DFT results

* Σ5 (310)[001] symmetric tilt coincidence-site-lattice boundary in CsCl-type IrAl with Cu occupying the Ir site, one solute atom per 0.85 nm²: DFT-PBEsol (remark: not checked against measurements) solute segregation energy to the energetically preferred site from a substitutional site in bulk IrAl (negative if bound) -0.46 eV